First-principles data

## Zn2Ga3Al6 (R-3m), neutral Ga-on-Zn antisite, 44-atom cell
r2SCAN meta-GGA results
density of states within about 0.4 eV of the Fermi level: 0.340 states/eV per atom

## GdCuO3 (Pnma, no. 62), (1 0 0) slab, 12.5 Å film
DFT (PBEsol) results
ionization energy: 5.59 eV

## MnAl6Si2 (P-62m, no. 189), (10-10) slab, 17.7 Å film
SevenNet-0 (machine-learned potential) results
surface energy: 0.56 J/m2

## MgGeNb2O8 (Cm, no. 8), neutral interstitial magnesium, 36-atom cell
mBEEF results
net spin moment of the cell: 2 μB
largest spin moment on one atom: 0.735 μB

## Ir2In5 (C2/c, no. 15), (0 0 1) slab, 3.8 Å film
r2SCAN meta-GGA results
mean distance to the nearest neighbour: 2.705 Å
distance between the film's outermost nuclei: 4.844 Å
shortest distance between two atoms: 2.564 Å

## ZrRh2Cu (P4/mmm, no. 123), zinc incorporated on the copper sublattice, 1 in 8
HISS results
remark: doubtful
density of states within about 0.4 eV of the Fermi level: 0.370 states/eV per atom

## Ba2BiTaO6 (R-3, no. 148), magnesium incorporated on the bismuth sublattice, 1 in 4
r²SCAN+rVV10 results
remark: doubtful
net spin moment of the cell: 0.343 μB
largest spin moment on one atom: 0.018 μB

## Sn2Ge3SeTe4 (R3m, no. 160), (11-20) slab, 6.5 Å film
SCAN+rVV10 results
remark: doubtful: the cell's symmetry or starting geometry may have kept it from a lower structure
calculated smallest direct gap: 0.796 eV